crystal, symmetry, case, functional, remark, total magnetic moment per atom [μ_B/atom]
Fe1 Ir1 Ru1 Si1(110) surface, No. 216, 8.3 Å slab, vdW-DF-cx, -, 0.94
CoAl, P3m1, "(11-20) surface, 4.0 Å film", DFT (PBEsol), -, 0.59
Al2 Co1 Ni2, No. 166, -, r2SCAN meta-GGA, -, 0.22
CeCuOTe, P4/nmm, "(100) surface, 8.1 Å film", DFT (PBEsol), -, 0.25
KOsOBr4, C2/m, "sheet, 2 layers", HSE06+D3(BJ), doubtful, 0.07
Fe3 Pd5(110) surface, No. 123, 9.6 Å slab, r2SCAN meta-GGA, -, 1.43
Cl4 Pa1(001) surface, No. 141, 13.1 Å slab, mTASK, -, 0.20
Cd2CuP2O8, P-1, "(001) surface, 6.5 Å film", HISS, -, 0.08
Co8 Fe2 Mn1 Ni1(010) surface, No. 35, 10.5 Å slab, DFT (PBEsol), -, 1.78
C1 Mn2 Zn1, -, "(11-20) film, film thickness ~8 Å, plane indexed on the ordered lattice", DFT (PBEsol), -, 0.95
Co2 Cu6 Ni5 Pt3, No. 1, -, DFT (PBEsol), -, 0.40
Au4 Mn3(110) surface, No. 139, 7.0 Å slab, DFT (PBEsol), not the ground state, 1.73
Co1 Pt2 Zr1(100) surface, No. 139, 5.8 Å slab, r2SCAN meta-GGA, -, 0.38
Co1 Cu6(10-11) surface, No. 166, 10.8 Å slab, DFT (PBEsol), -, 0.23
Bi1 Br1 Mn1 Se2(010) surface, No. 62, 8.0 Å slab, DFT (PBEsol), not the ground state, 1.00
Mn1 Pd1 Te2, No. 160, "sheet, layer count 3", r2SCAN meta-GGA, -, 0.95